| Formula | System | Method | Shortest Ag–Te bond length, q = -1 [Å] | off-centre displacement of the Ag atom at charge -1 [Å] |
|---|---|---|---|---|
| α-germanium telluride | substitutional Ag impurity at the Ge site | DD-RSH-CAM | 2.88 | 0.08 |